With r2SCAN on HSE06 geometries, we obtain for the Lu–Ta complex (Lu_Hf–Ta_Hf) in m-HfO2 (charge -1, spin 1/2, about C1 symmetry, nucleus: Lu with 7 O at 2.15 to 2.35 Å, part of the defect, 3.3 Å from the atom with the most spin) (remark: the isotropic part lacks core polarization) an isotropic ¹⁷⁵Lu hyperfine coupling a of 9.79 MHz and an axial ¹⁷⁵Lu hyperfine coupling b (A∥ = a + 2b) of 0.63 MHz.